Calculated properties

Within HSE06 hybrid DFT, O vacancy in amorphous In–Ga–Zn–O with a cation ratio In:Ga:Zn of 2:1:3 (remark: a learned potential made the glass; not checked against measurements) is found to have a σ(Em,min) over sites, single vacancy hop, q = +2 of 0.34 eV.

Within DD-PBE0, O vacancy in amorphous In–Sn–Zn–O with a cation ratio In:Sn:Zn of 1:1:1 (remark: a learned potential made the glass; not checked against measurements; only 9 of 24 sites gave a value; in r2SCAN it would probably ionise first at most sites; a larger cell would probably lower r2SCAN's barrier at most sites) is found to have a σ(Em,min) over sites, single vacancy hop, q = 0 of 0.69 eV.

Within HISS, oxygen vacancy in amorphous Ga–Zn–O (Ga:Zn = 1:5) (remark: a learned potential made the glass; not checked against measurements; in r2SCAN it would probably ionise first at most sites; a larger cell would probably lower r2SCAN's barrier at most sites) is found to have a σ(Em,min) over sites, single vacancy hop, q = 0 of 0.59 eV.

Within DD-PBE0, a substitutional H on an O site in amorphous indium tin oxide (In/Sn = 1/1) (remark: a learned potential made the glass; not checked against measurements) is found to have an inter-site standard deviation of the lowest single-step barrier, metal-bound H to hydroxyl, charge +1 of 0.19 eV.

a-In-Al-Zn-O (In:Al:Zn = 3:1:2) containing an H_i defect was studied in HISS (remark: a learned potential made the glass; not checked against measurements; in r2SCAN it would probably ionise first at some sites), where its site-to-site standard deviation of the lowest H hopping barrier, metal-to-metal hops, q = -1 equals 0.43 eV.

a-In-Ga-Zn-O (In:Ga:Zn = 2:3:1) containing an O_i defect was studied in DD-PBE0 (remark: a learned potential made the glass; not checked against measurements; it may sooner change its charge at most sites; a lower hop is often missed), where its standard deviation over sites of the lowest single-hop barrier (charge 0, the O-O bond passes to another pair of O) equals 0.26 eV.

Within HSE06 hybrid DFT, low-density amorphous InGaZnO4 (mass density 5.24 g/cm³) containing an Cl_i defect (remark: a learned potential made the glass; not checked against measurements; a lower hop is often missed; one hop doesn't show how mobile it is) is found to have a standard deviation across sites of the lowest single-hop activation energy of Cl, charge -1 of 0.35 eV.

Within HSE06 hybrid DFT, oxygen vacancy in amorphous In–Y–O (In:Y = 5:1) (remark: a learned potential made the glass; not checked against measurements) is found to have a σ(Em,min) over sites, single vacancy hop, q = +2 of 0.39 eV.